Calculated properties

PBEsol on HSE06 geometries predicts that a Pd-for-Zr substitution in baddeleyite (ZrO2) (charge +2, spin 1, about C1 symmetry, nucleus: Pd with 6 O at 1.94 to 2.10 Å, part of the defect, 1.99 Å from the atom with the most spin) (remark: transition-metal guests' couplings missed their lab check; a lower, rearranged state exists; the orbital term is left out, and may be large) has an axial ¹⁰⁵Pd hyperfine coupling b (A∥ = a + 2b) of 5.56 MHz.

DD-PBE0 on HSE06 geometries gives a Pd-for-Si substitution in β-Si3N4 (charge +1, spin 1/2, about Cs symmetry, nucleus: Pd with 4 N at 1.83 to 1.98 Å, part of the defect and with the most spin) (remark: transition-metal guests' couplings missed their lab check; the orbital term is left out, and may be large) an axial ¹⁰⁵Pd hyperfine coupling b (A∥ = a + 2b) of 18.9 MHz.